Zn₃Hg₂S₄Se [Cm], (010) surface plane, 3.9 Å thick | GGA-PBEsol | surface energy γ: 0.3 J/m2
GeSSe [Pmm2], isolated sheet, 1 ML | MS1 (remark: doubtful) | E_vac − E_CBM: 3.8 eV
Co2PtTe6 [P-31m], (10-10) surface, 11.6 Å film | GGA-PBEsol | work function φ: 4.9 eV
SnBaO₃ [R3̄] | LDA (remark: doubtful: it includes the strain energy of another functional's geometry) | formation enthalpy: -2.5 eV/atom